DFT results

Ag6Al (space group C2/m, no. 12), Pt_Ag (next to 11 Ag and 1 Al), 1/24 substitution by BEEF-vdW (remark: doubtful: it includes the strain energy of another functional's geometry) → ΔE_sub -0.4 eV
RbSrSb(100) slab (space group P4/nmm, no. 129), 8.4-Å-thick slab by PET-OMat-S+D3(BJ) (machine-learned potential) → surface energy per unit area 0.5 J/m^2
TiWSi (space group Pnma, no. 62), V_Ti[0], 24 atoms per supercell by r²SCAN-L → DOS within ~0.4 eV of E_F 0.410 states/eV per atom
TaCr2 (space group Fd-3m, no. 227) by PBEsol+DMFT → maximum long-time d-shell magnetic moment in the paramagnetic phase 0.192 μ_B, maximum instantaneous local moment of a d shell 1.971 μ_B
KNa2P(110) slab (space group Fm-3m, no. 225), 5.1-Å-thick slab by DFT-LDA (remark: doubtful: it includes the strain energy of another functional's geometry) → surface energy per unit area 0.4 J/m^2
spinel ZnGa2O4 (space group Fd-3m), Na substituting for Zn, 1 in 8 by r²SCAN+D3(BJ)-ATM → calculated largest spacing between adjacent energy levels near the Fermi level 3.336 eV, calculated energy separation between the highest filled and lowest empty states 0.000 eV
Hf2PtSi2 (space group P4/mbm, no. 127) by DFT (PBEsol) → mean atomic volume 16 A^3/atom
Ge3Te4 (space group R-3m, no. 166) by r²SCAN+rVV10 → calculated bandgap 0.0 eV
HfZrTi2N4 (space group R-3m, no. 166) by r2SCAN meta-GGA → E_f -1.9 eV/atom
Ca3PbH2 (space group Cmcm, no. 63) by PET-MAD-S 1.6 (machine-learned potential) → E_f -0.7 eV/atom
HfTa5W6 (space group Immm, no. 71) by DFT-LDA (remark: doubtful: it includes the strain energy of another functional's geometry) → E_f -0.1 eV/atom
Ru2Ir3Co2 (space group C2/m, no. 12) by vdW-DF-cx → magnetic moment 0.3 Bohr magnetons per atom